First-principles data

Compound, Symmetry, Method, Cell volume per atom [Å3/atom]
CaGeLaSn, "C2, no. 5", r2SCAN+D3(BJ), 28.1
Mg₅O₆Sr, "C2/m, no. 12", r2SCAN meta-GGA, 10.7
Ge₆HfTi₈V, "I4̄2m, no. 121", r2SCAN meta-GGA, 16.0
AuCuGe₄P₄, "P2/c, no. 13", GAM, 20.7
BaSr₂Zn, "P4/mmm, no. 123", r2SCAN meta-GGA, 43.9
AlPd₃Pt₄, "Fmmm, no. 69", r2SCAN meta-GGA, 14.8
BaSr, P-3m1, PET-OMAD-S (machine-learned potential), 55.0
As₃B₂In₂Sb, "P1, no. 1", r2SCAN meta-GGA, 21.4
Ag₄Br₄S₃Sr₄Te, "I4mm, no. 107", HSE06 hybrid DFT, 26.1
CoMo₃Ta₆W₂, "Immm, no. 71", PET-OMat-S (machine-learned potential), 16.6
lithium aluminum disulfide, "I4̄2d, no. 122", HSE06 hybrid DFT, 19.7
Al₆Co₂NiRh₃, "Immm, no. 71", HISS, 12.2
scandium monoxide, "R3̄m, no. 166", MACE-MPA-0 (machine-learned potential), 14.7
MnCo2Ru3, Amm2, SevenNet-l3i5 (machine-learned potential), 12.6
H₂HfSe, "R3̄m, no. 166", HSE06+D3, 12.6
SbTe₂Ti₂, "R3̄m, no. 166", r2SCAN+D3(BJ), 24.9